Simulation summary

According to ωB97X-D3(BJ), gaseous InBr3(OMe2) (name: tribromo(dimethyl ether)indium) has a largest Br-In-O angle of 99 degrees.
According to ωB97X-D3(BJ), gaseous InBr3(thf)⁻ (doublet, anion of: tribromo(tetrahydrofuran)indium) has a largest Br-In-O angle of 83 degrees.